compound & symmetry & system & functional & result \\
\hline
WReS2Te2 & Pmn21 & - & rev-vdW-DF2 & DOS near EF (about ±0.4 eV) 0.308 states/eV per atom \\
Na2MgSn & P63/mmc & - & WC & wavenumber of the lowest-lying optical phonon at the Brillouin zone centre (negative if imaginary) 55.14 cm⁻¹ \\
rhombohedral Nb₂Ag₂O₃Se₃ & No. 146 & - & LAK & DOS near EF (about ±0.2 eV) 0.462 states/eV per atom \\
monoclinic CrCsP₂Te₇ & No. 5 & +1% strain applied along the [100] axis & DFT-PBE & mean atomic volume 40.3 Å^3/atom \\
NbW2Mo2 & Fmmm & +2% uniaxial strain along [100], other dimensions held & PET-MAD-S 1.6 (machine-learned potential) & total energy per atom referenced to zero strain 6.230 meV atom⁻¹; longitudinal stress in uniaxial tension (+) or compression (−) 6.078 GPa \\
hexagonal close-packed osmium & - & at a pressure of 2 GPa & DFT-PBE & basal-plane resistivity scaling figure of merit (ρ0λ) 6.458 10⁻¹⁶ Ω m²; out-of-plane (c-axis) ρλ product 4.374 10⁻¹⁶ Ω m² \\
hexagonal NbVS₄ & No. 187 & (0001) plane strained biaxially by -2.4% & DFT (LDA) & computed band gap 0.00 eV \\
rhombohedral GaInSbAs & No. 160 & - & DFT-PBE & E_form -0.17 eV/atom \\
hexagonal Pt₂Co₂SiGe & No. 187 & at a pressure of 4 GPa & DFT-r2SCAN & DOS near EF (about ±0.2 eV) 0.573 states/eV per atom \\
trigonal Zn₂NCl & No. 156 & - & DFT-PBEsol & mass density 4.538 g/cm³; mean nearest-neighbour (NN) spacing 2.039 Å; unit-cell parameter a 3.419 Å; cell length c 6.514 Å; avg. 1NN shell distance (Zn site) 1.961 Å \\
anatase (titania) & - & (100) plane strained biaxially by +3% & DFT-PBEsol & total energy per atom referenced to zero strain 16.40 meV atom⁻¹; ⟨σ∥⟩ (tension positive) 7.339 GPa \\
orthorhombic AlSc₃N₄ & No. 47 & - & AM05 & wavenumber of the lowest-lying optical phonon at the Brillouin zone centre (negative if imaginary) 102.2 cm⁻¹ \\